DFT results

r2SCAN+rVV10 gives a neutral vacant Fe site (site 2 of 2) in monoclinic KFeSSe in P2, No. 3 (48-atom supercell) a calculated largest gap near E_F of 0.648 eV and a calculated HOMO-LUMO energy gap ΔE_HL of 0.083 eV.

PBEsol predicts that Hg substituting for In (site 1 of 2) in monoclinic Y3Sc3In2N8 in Pm, No. 6 (site fraction 1/4) has a calculated largest gap near E_F of 0.446 eV and a calculated HOMO-LUMO energy gap ΔE_HL of 0.000 eV.

r2SCAN0 predicts that orthorhombic Ag2HgSnS2Te2 in Fmm2, No. 42 has a calculated largest gap near E_F of 1.110 eV and a calculated HOMO-LUMO energy gap ΔE_HL of 1.110 eV.

HSE06 gives La2GaN3 in C2/c a calculated largest gap near E_F of 2.639 eV and a calculated HOMO-LUMO energy gap ΔE_HL of 2.639 eV.

HSE06 predicts that neutral antisite Se on the S sublattice (site 1 of 3) in tetragonal Pb2Sn2S3Se in P4mm, No. 99 (32-atom supercell) (remark: doubtful: the cells may differ in a second way, such as a distortion that only some of them made, so their differences needn't come from the stated change) has a calculated largest gap near E_F of 0.328 eV.

DD-r2SCANH predicts that rocksalt zinc(II) oxide in Fm-3m, No. 225 has a calculated largest gap near E_F of 3.216 eV and a calculated HOMO-LUMO energy gap ΔE_HL of 3.216 eV. In the lab, ZnO (phase not stated) shows a band gap of 3.37 eV (intrinsic ZnO).

HSE06 predicts that trigonal Na3MoCl6 (sodium hexachloromolybdate(III)) in P-31c, No. 163 has a calculated largest gap near E_F of 3.750 eV, a calculated HOMO-LUMO energy gap ΔE_HL of 3.750 eV and a maximum local spin moment of 2.328 μB.

DD-RSH-CAM predicts that ScInF4 in C2/c has a calculated largest gap near E_F of 4.819 eV and a calculated HOMO-LUMO energy gap ΔE_HL of 4.819 eV.